DFT results

r2SCAN-D4//ωB97X-D3(BJ) run on the gas-phase dissociative ionization e⁻ + WHCl3 → WCl3⁺ + H + 2 e⁻ (remark: not checked against measurements; a ground state's spin is unsure) finished: thermodynamic threshold energy at 0 K = 10.94 eV
r²SCAN run on Mo [Im3̄m, No. 229], under (001)[100] shear, all other stress components relaxed finished: strain energy at 1.4% shear strain = 0.9 meV atom⁻¹, strain energy at 3.5% shear strain = 6.1 meV atom⁻¹, strain energy at 7% shear strain = 25.2 meV atom⁻¹, strain energy at 10.5% shear strain = 56.9 meV atom⁻¹, strain energy at 14% shear strain = 101.4 meV atom⁻¹, strain energy at 17.5% shear strain = 158.4 meV atom⁻¹